First-principles data

We ran HSE06+D3 on LaH2Br (R-3m) and found that its atomic volume is 18.7 Å³ per atom.